Simulation summary

Formula; System; Theory; Remark; Fermi-referenced Ru 3d5/2 XPS binding energy calibrated to a single measured peak [eV]; XPS chemical shift of Ru 3d5/2 from the substrate component [eV]
Ru(0001), with a full layer of H in fcc hollows; "surface Ru atom (bonded to 2 H and 9 Ru; level with the adsorbate-free surface's top heavy atom) beside intact adsorbed Zr(NMe2)4, coverage 0.99 per nm²"; RPBE ΔSCF on r2SCAN+rVV10 geometries; "its lab check passed, but had no case like this; partly dissociated, with a bond stretched by over 18%; a bond of the surface opens"; 279.71; -0.28